| Crystal | Space group | Method | Result |
|---|---|---|---|
| Ca3Pd4Ge2 | C2/m | DFT (r2SCAN) | Bader partial charge averaged over Ca sites 1.40 e; Bader partial charge averaged over Pd sites -0.90 e; Bader partial charge averaged over Ge sites -0.31 e |
| monoclinic CsTl₂NpBr₈ | P2/m | r2SCAN+U | Bader partial charge averaged over Cs sites 0.86 e; Bader partial charge averaged over Tl sites 0.80 e; Bader partial charge averaged over Np sites 2.18 e; Bader partial charge averaged over Br sites -0.58 e |